| compound | space group | system | theory | result |
|---|---|---|---|---|
| TiSi2C3 | I-4m2 | +1.5% uniaxial strain along [001] | MVS | calculated smallest direct gap 1.223 eV |
| Ti3S2Se4 | P-3m1 | - | r2SCAN+D3(BJ) | lowest optical phonon at the zone centre (negative if imaginary) 26.34 cm⁻¹ |